First-principles data

AlCu, (010) film, about 8 Å thick (on the ordered crystal's own axes), with Ti for the outermost Al / MS0 / work function: 4.51 eV
Mg4FeRh5 (P4/mmm, No. 123), (101) surface plane, film thickness 9.0 Å / r2SCAN meta-GGA / net magnetic moment: 0.55 μB per atom
K3BiAs6Se12 (P-3, No. 147), neutral Se self-interstitial (Se(i)), pure-element reservoirs, 44-atom supercell / AM05 (remark: doubtful: it includes the strain energy of another functional's geometry) / formation energy: 0.62 eV
LuHCl (R-3m, No. 166), 2D form, 2L / optPBE-vdW / density of states within about 0.2 eV of the Fermi level: 0.141 states/eV per atom